1. CdHg2S3 (P3m1), neutral Hg vacancy (site 1 of 2), 24-atom cell: DFT (PBEsol) mean outward shift of the defect site's first shell of neighbours -0.153 Å, largest shift of a host atom 0.172 Å
2. Cd4Hg2STe5 (P3m1), neutral Cd vacancy (site 4 of 4), 36-atom cell: DFT (PBE) mean outward shift of the defect site's first shell of neighbours -0.208 Å, largest shift of a host atom 0.660 Å
3. WNbTe4 (P-6m2, No. 187), neutral tungsten on the tellurium site (next to 3 Nb), 24 atoms/cell: rev-vdW-DF2 mean outward shift of the defect site's first shell of neighbours -0.203 Å, largest shift of a host atom 0.216 Å
4. ordered In$_{0.75}$Ga$_{0.25}$P (P1), neutral missing P atom (site 2 of 4), supercell size: 32 atoms: DFT (PBEsol) mean outward shift of the defect site's first shell of neighbours -0.320 Å, largest shift of a host atom 0.423 Å
5. rubidium molybdenum sulfide Rb$_{4}$MoS$_{4}$ (P$\bar{4}$3m), neutral antisite S on the Mo sublattice, supercell size: 36 atoms: DFT (PBEsol) mean outward shift of the defect site's first shell of neighbours 0.600 Å, largest shift of a host atom 0.884 Å
6. gallium aluminum antimonide GaAl$_{5}$Sb$_{6}$ (Pm), neutral missing Sb atom (site 6 of 6), supercell size: 24 atoms: DFT (PBEsol) mean outward shift of the defect site's first shell of neighbours -0.256 Å, largest shift of a host atom 0.832 Å
7. ordered Si$_{0.125}$Ge$_{0.875}$ (Amm2), neutral missing Ge atom (site 4 of 5), supercell size: 32 atoms: DFT (PBE) mean outward shift of the defect site's first shell of neighbours -0.319 Å, largest shift of a host atom 0.390 Å
8. Se (P3$_{1}$21), neutral vacancy, supercell size: 27 atoms: PBE+D3(BJ) mean outward shift of the defect site's first shell of neighbours -0.118 Å, largest shift of a host atom 0.154 Å
9. ordered Ga$_{0.2}$Al$_{0.8}$P (Imm2), neutral missing Al atom (site 1 of 2), supercell size: 30 atoms: DFT (PBEsol) mean outward shift of the defect site's first shell of neighbours -0.147 Å, largest shift of a host atom 0.184 Å
10. ZnSiSb$_{2}$ (R3m), neutral antisite Si on the Sb sublattice (next to 1 Si and 3 Zn), supercell size: 28 atoms: DFT (PBE) mean outward shift of the defect site's first shell of neighbours -0.214 Å, largest shift of a host atom 0.231 Å
11. thorium titanium boride ThTiB$_{4}$ (Cmmm), neutral missing Ti atom, supercell size: 24 atoms: r2SCAN meta-GGA mean outward shift of the defect site's first shell of neighbours 0.037 Å, largest shift of a host atom 0.149 Å
12. RhTe2 (Pa-3), neutral Rh vacancy, 24-atom cell: r2SCAN meta-GGA mean outward shift of the defect site's first shell of neighbours 0.005 Å, largest shift of a host atom 0.075 Å
13. zirconium titanium platinum silicide Zr$_{2}$TiPtSi$_{4}$ (Pm), neutral missing Zr atom (14-fold site), supercell size: 32 atoms: r2SCAN meta-GGA mean outward shift of the defect site's first shell of neighbours -0.033 Å, largest shift of a host atom 0.442 Å
14. ordered W$_{0.5}$Mo$_{0.5}$Se$_{1.5}$Te$_{0.5}$ (P3m1), neutral missing Se atom (site 5 of 6), supercell size: 36 atoms: rev-vdW-DF2 mean outward shift of the defect site's first shell of neighbours -0.072 Å, largest shift of a host atom 0.080 Å
15. intermetallic FeCoNi (I4mm), neutral missing Co atom, supercell size: 27 atoms: DFT (PBEsol) mean outward shift of the defect site's first shell of neighbours -0.009 Å, largest shift of a host atom 0.020 Å
16. zirconium cobalt silicide Zr$_{4}$Co$_{7}$Si$_{6}$ (Im$\bar{3}$m), neutral missing Zr atom, supercell size: 34 atoms: r2SCAN meta-GGA mean outward shift of the defect site's first shell of neighbours -0.079 Å, largest shift of a host atom 0.154 Å